With r2SCAN meta-GGA, we obtain for AcIrF7 (P2_1) an electrons per atom (filled shells, F 2p) of 5.5 and a band centre from the valence band top (filled shells, F 2p) of -4.32 eV.

Calculations on CsBiBeCl6 (P3) with r2SCAN+rVV10 yield a distance to the next valence band of 0.00 eV.